According to DFT (r2SCAN), one water molecule incorporated either molecularly or dissociatively (two OH) in amorphous GaZnO of composition Ga:Zn = 1:2 (at a site beside a void where it rests at charge 0 as two hydroxyls, with O bonded to Ga at 1.90 Å, Zn at 2.03 Å, Zn at 2.44 Å, and O bonded to Zn at 1.99 Å, Zn at 2.05 Å, Zn at 2.36 Å) (remark: a learned potential made the glass; not checked against measurements, and a related check on crystals missed; one site in one model) has an energy of the dissociated state (two OH groups) relative to the molecular state of -0.35 eV.